Computed values

Crystal & Case & Functional & Remark & log10(r_net / s⁻¹) per site at 150 °C, competing reactions neglected & log10(r_net / s⁻¹) per site at 250 °C, competing reactions neglected & log10(r_net / s⁻¹) per site at 350 °C, competing reactions neglected & log10(r_net / s⁻¹) per site at 450 °C, competing reactions neglected \\
\hline
methylated amorphous SiO2 (a model of SiOCH), with 2.8 Si-CH3 and 1.4 OH per nm² & reaction O-H* + Si(nBu)(OH)3 → O-Si(nBu)(OH)2* + H2O (Si(nBu)(OH)3 = butyltrihydroxysilane), 1.45 nm² cell, gas at 10 Pa & transition-state theory on HSE06-D3(BJ)//r2SCAN+rVV10 & r2SCAN+rVV10 missed its lab check on sticking probabilities; one patch of a glass that a learned potential made; the slab may have a lower form; with estimated vibrations & -6.7 & -6.1 & -5.6 & -5.2 \\